{"formula": "α-cristobalite SiO₂(101) with single silanols (one OH per surface Si) at 4.9 per nm²", "case": "reaction O-Hf(OEt)3* → O-HfH(OEt)2* + MeCH=O (β-hydride elimination; following O-H* + Hf(OEt)4 → O-Hf(OEt)3* + EtOH; the grafted Hf is bonded to one O and one OH of the surface), periodic surface cell, 1.63 nm²", "xc": "transition-state theory on RPBE//r²SCAN+rVV10", "remark": "not checked against measurements; the products lie above the transition state; the saddle may be that of another motion", "log10 of the rate constant of crossing the barrier in s⁻¹ (100 °C)": -10.6, "log10 of the rate constant of crossing the barrier in s⁻¹ (200 °C)": -5.7, "log10 of the rate constant of crossing the barrier in s⁻¹ (300 °C)": -2.5, "log10 of the rate constant of crossing the barrier in s⁻¹ (400 °C)": -0.2}
{"formula": "amorphous Al2O3 with 7.2 OH per nm²", "case": "reaction Mo(CO)6 → Mo(CO)5* + CO at a full inhibitor layer of trichloro(propyl)silane (bound by Si(nPr)Cl3 + H* → SiC3H7Cl2* + HCl; 2.7 per nm²), less one molecule per cell,, 1.11 nm² cell", "xc": "r²SCAN+rVV10", "remark": "not checked against measurements; one patch of a glass that a learned potential made; the slab has a lower form", "reaction energy (from the separated reactants to the adsorbed products) [eV]": 0.10}
{"formula": "HCl on Cu(111)", "xc": "r²SCAN+rVV10//rev-vdW-DF2", "remark": "the same calculation in rev-vdW-DF2 missed its lab check on binding energies", "harmonic free energy of adsorption at 10 Pa (200 °C) [eV]": 0.65, "harmonic free energy of adsorption at 10 Pa (300 °C) [eV]": 0.83, "harmonic free energy of adsorption at 10 Pa (400 °C) [eV]": 1.01}
{"formula": "a-Si₃N₄ surface bearing 4.3 NH₂ groups and 4.3 NH groups per nm²", "case": "bis(ethylcyclopentadienyl)ruthenium adsorbed on a full inhibitor layer of CF3COOH (bound by CF3COOH + NH2* → C2O2F3* + NH3; 3.4 per nm²), less one molecule per cell,, simulation cell cross-section 1.16 nm²", "xc": "rev-vdW-DF2//r²SCAN+rVV10", "remark": "not checked against measurements; one patch of a glass that a learned potential made; the slab has a lower form", "molecular adsorption energy (negative if bound) [eV]": -0.74}